Calculated properties

When CrVTi [I4mm, no. 107] is calculated with r²SCAN with spin–orbit coupling, the m_orb(Cr) for M ∥ c is -0.010 Bohr magnetons and the orbital contribution to the Cr magnetic moment with spins oriented along the a axis is -0.010 Bohr magnetons.

When Zn4CuPt2 [P21/c, no. 14] is calculated with DFT (r2SCAN), the electric field gradient Vzz at Pt is -28.4 ×10²¹ V/m² and the Pt-site field-gradient asymmetry parameter is 0.07.

When scrutinyite (PbO2) is calculated with HSE06 with spin–orbit coupling, the intrinsic Seebeck coefficient along the c axis at 300 K is -386 μV/K, the intrinsic Seebeck coefficient along the c axis at 600 K is -190 μV/K and the intrinsic Seebeck coefficient along the c axis at 900 K is -138 μV/K.

We ran r²SCAN with spin–orbit coupling on Cu2FeIrO4 [P-3m1] and found that its orbital moment per Fe atom for M ∥ [0.09 0.18 1] is 0.026 Bohr magnetons and its orbital moment per Fe atom for M ∥ [0.50 1 −0.01] is 0.019 Bohr magnetons.

We ran HSE06 with spin–orbit coupling on SnGeTe2 [Pnma] and found that its intrinsic electrical conductivity in the c direction divided by the relaxation time at 300 K is 0.00051 ×10¹⁸ per Ω m s, its intrinsic electrical conductivity in the c direction divided by the relaxation time at 600 K is 0.13 ×10¹⁸ per Ω m s and its intrinsic electrical conductivity in the c direction divided by the relaxation time at 900 K is 1.0 ×10¹⁸ per Ω m s.

We ran DFT (r2SCAN) on ZrGaAl6 [Cmmm] and found that its universal elastic anisotropy index is 0.64.

We ran r²SCAN with spin–orbit coupling on VSr3Si2O8 [P-3m1, no. 164] and found that its MAE per unit volume is 0.014 MJ/m³ and its MCA energy is 0.016 meV per magnetic atom.

When Zn3Pt4PdLa2 [P-4m2, no. 115] is calculated with DFT (r2SCAN), the absolute value of the nuclear quadrupole coupling constant of palladium is 7.24 MHz and the highest Pd NQR frequency is 2.17 MHz.